Computed values

According to LAK ΔSCF on r2SCAN geometries, an O atom (neighbours Ga at 1.80 Å (which has 4 O), In at 2.05 Å (5 O), Zn at 2.18 Å (5 O); 2.7 Å from the defect) at interstitial H (charge -1; as H on metal; nearest metals Zn at 1.6 Å, Ga at 1.8 Å, Zn at 2.8 Å, Zn at 2.9 Å and Ga at 2.9 Å) in In-Ga-Zn oxide (amorphous, 1:3:2 metal atomic ratio) (remark: not checked against measurements; a learned potential made the glass; usually not the lowest form at this charge; without the cell's charged background, about 0.2 eV higher per unit of positive charge) has a core-level O 1s binding-energy shift (relative to its element's mean in the defect-free film) of -0.70 eV.
At the DFT-PBEsol level, the close-packed step with a triangular microfacet (type B) between (111) terraces of Cu (space group Fm-3m, no. 225) (unreconstructed, one layer high, from the vicinal (775) surface with terraces 13.8 Å wide) (remark: such dipoles came out smaller than the few measured ones) shows a step dipole moment per period (positive if it lowers the work function) of 0.137 D.
At the PBEsol ΔSCF on r2SCAN geometries level, interstitial O in bixbyite In2O3 (space group Ia-3) (charge -2, atom: O with 4 In at 2.14 to 2.21 Å and 6 O at 2.56 to 2.61 Å, part of the defect) (remark: such values missed their lab check) shows a core-level O 1s binding-energy shift (relative to the perfect crystal) of -1.99 eV.
According to r2SCAN+rVV10, the reaction MoO2Cl* → MoO2* + Cl* (further dissociation; following MoO2Cl2 → MoO2Cl* + Cl*; the grafted Mo is bonded to two O of the surface) on anatase-TiO2 (101) surface without adsorbates (1.16 nm² cell) has a Bader charge of the reacting O atom at the transition state of -1.22 e, a Bader charge of the reacting Mo atom at the transition state of 2.69 e and a Bader charge of the reacting Cl atom at the transition state of -0.64 e.
According to r2SCAN+rVV10, the reaction Se-Se + HF → Se-F + H-Se of one molecule with one Se-Se bond in amorphous phase of GeSe2 (at one 2.36 Å bond picked as typical, with the attacked Se bonded to 1 Se and 1 Ge, and the leaving Se to 1 Ge and 1 Se at an angle of 98° to the bond, in the product) (remark: a learned potential made the glass; the attacked bond doesn't fully break) has a Bader charge of the attacked Se of 0.17 e, a Bader charge of the leaving Se of -0.11 e, a Bader charge of the molecule's F of -0.69 e and a Bader charge of the transferred H of 0.00 e.
According to ωB97M-V//ωB97X-D3(BJ), gaseous ZrCl2(OMe)⁻ (singlet, anion of: dichloro(methoxo)zirconium) has an electronic energy of the triplet relative to the singlet of 0.27 eV.
At the DFT-PBEsol level, randomly placed interstitial O atoms in IrAl (space group Pm-3m) (6.1 per 100 lattice sites) (remark: a cell changed shape, which a film might not allow; not fully relaxed) shows a density of states at the Fermi level of 0.24 states/(eV atom).
According to DFT-PBEsol, La-doped layered hexagonal GaN (16.7% of cation sites, layers held flat) (clamped to the wurtzite phase's (0001) plane at -1% biaxial strain, one quasi-random Ga40La8N48 cell) (remark: not checked against measurements) has an energy relative to the wurtzite film of 442.9 meV per formula unit.
At the DD-RSH-CAM level, a carbon interstitial (C_i) in AlAs (remark: a lower state may be missing; this method missed its lab check) shows a transition level above valence band (+1/0) of 0.66 eV, a transition level below conduction band (+1/0) of 1.58 eV, a transition level above valence band (0/-1) of 1.49 eV, a transition level below conduction band (0/-1) of 0.74 eV, a transition level above valence band (-1/-2) of 1.80 eV and a transition level below conduction band (-1/-2) of 0.43 eV.
At the r2SCAN+rVV10//rev-vdW-DF2 level, the reaction Mo(N(CH3)2)4(g) + 4 HI(g) → Mo(s) + 2 CH3NCH2(g) + 4 CH3I(g) + 2 NH3(g) (remark: this method missed its lab check, putting depositions too far uphill) shows an electronic reaction energy of -0.33 eV, a reaction free energy with each gas at 1 bar (200 °C) of -2.62 eV, a reaction free energy with each gas at 1 bar (300 °C) of -3.12 eV and a reaction free energy with each gas at 1 bar (400 °C) of -3.61 eV.
According to r2SCAN+rVV10, an isolated Ir adatom at an Ag-alloyed A-type step edge on Ir(111) (Ag in alternate edge sites) (remark: this method missed its lab check on barriers; the adatom is metastable, as it's lower once it enters or rearranges the surface; the added element's arrangement is assumed) has a hopping barrier on the upper terrace of 0.576 eV, a hopping barrier along the step's foot of 1.239 eV, a barrier for descending the step by a hop, from its upper edge of 1.478 eV, a Ehrlich-Schwoebel barrier by a hop (descent saddle less terrace saddle) of 0.746 eV, a barrier for descending the step by exchange, from its upper edge of 0.466 eV and a Ehrlich-Schwoebel barrier by exchange (descent saddle less terrace saddle) of -0.266 eV.
At the HISS level, oxygen interstitial (O_i) in amorphous In-Ga oxide with In:Ga = 1:2 (at a site where it rests at charge 0 as a peroxide ion, with O bonded to Ga at 1.83 Å, In at 2.26 Å, and O bonded to In at 2.14 Å, In at 2.45 Å) (remark: a learned potential made the glass; not checked against measurements, and a related check on crystals missed; a single hole may be bound too weakly; one site in one model; includes a lasting rearrangement of the glass) shows an effective correlation energy U of -0.85 eV.
At the DFT (r2SCAN) level, LiTaO3 (space group R3c) (LiNbO3-type structure, in tension along [10-11], other stresses relaxed) shows a lowest phonon frequency (over a small supercell's wavevectors without the translations, negative if imaginary, at 10% tensile strain) of 2.11 THz and a lowest phonon frequency (over a small supercell's wavevectors without the translations, negative if imaginary, at 12.5% tensile strain) of 2.32 THz.
At the transition-state theory on r2SCAN+rVV10 level, the reaction Hf(NMe2)4 → C8H23HfN4* + H* (by C-H scission; Hf(NMe2)4 = tetrakis(dimethylamido)hafnium) at a full inhibitor layer of ethanol (bound by EtOH → C2H5O* + ½ H2; 5.4 per nm²), less one molecule per cell, on bare Co(0001) (1.47 nm² cell, gas at 10 Pa) (remark: not checked against measurements; the reference layer relaxed to a lower form; with estimated vibrations) shows a Arrhenius activation energy of the reaction from the adsorbed state (250 °C) of 1.26 eV, a log10 of the prefactor of the reaction from the adsorbed state in s⁻¹ (250 °C) of 9.9, a log10 of the rate constant of the reaction from the adsorbed state in s⁻¹ (250 °C) of -2.2, a log10 of the reverse rate constant in s⁻¹ (250 °C) of 5.2 and a log10 of the reaction probability per collision (250 °C) of -16.0.
According to PBEsol (partly with r2SCAN force constants) + T-matrix and Boltzmann transport, a zinc interstitial (Zn_i) in AlN (charge +2, no free-carrier scattering, averaged over directions) (remark: the same calculation in r2SCAN missed its lab check on dopants that give free carriers; the defect's scattering is probably a little low) has a lattice thermal conductivity at 300 K (1e17 defects/cm³) of 311 W/(m K), a lattice thermal conductivity at 300 K (1e18 defects/cm³) of 299 W/(m K), a lattice thermal conductivity at 300 K (1e19 defects/cm³) of 238 W/(m K), a lattice thermal conductivity at 300 K (1e20 defects/cm³) of 109 W/(m K) and a lattice thermal conductivity at 300 K (1e21 defects/cm³) of 33.6 W/(m K).
According to LAK with a full core hole on r2SCAN geometries, an O atom (neighbours Ga at 1.91 Å (which has 5 O), In at 2.11 Å (5 O), In at 2.15 Å (6 O); 2.41 Å from the defect) at an O vacancy (charge 0; the missing O was bonded to 1 In and 3 Ga; nearest metals Ga at 1.8 Å, Ga at 2.3 Å, Ga at 2.3 Å, In at 2.4 Å and Ga at 3.6 Å) in InGaZnO4 (amorphous) (1 eV broadening, energy scale calibrated to ZnO's measured peak) (remark: such values missed their lab check; a learned potential made the glass; it may ionize in a larger cell) has an onset of the O K-edge absorption (where the cross-section reaches 0.25 Mb) of 531.45 eV, a centroid of the O K-edge absorption (over 528 to 548 eV) of 538.40 eV, a peak energy of the O K-edge absorption (1st of 5 peaks) of 533.2 eV, a peak energy of the O K-edge absorption (2nd of 5 peaks) of 535.8 eV, a peak energy of the O K-edge absorption (3rd of 5 peaks) of 538.5 eV and a peak energy of the O K-edge absorption (4th of 5 peaks) of 540.8 eV.